PBEsol+SOC gives NbMo (R-3m) (remark: doubtful: it includes the strain energy of another functional's geometry) a relative total energy (Imm2 phase taken as zero) of 370.0 meV/atom.
DFT-HSE06 gives rock-salt tin monosulfide (Fm-3m) (remark: doubtful: it includes the strain energy of another functional's geometry) a relative total energy (Imm2 phase taken as zero) of 23.35 meV/atom.
rev-vdW-DF2 gives LaZnGa (Imma) (remark: doubtful: it includes the strain energy of another functional's geometry) a relative total energy (Imm2 phase taken as zero) of 71.01 meV/atom.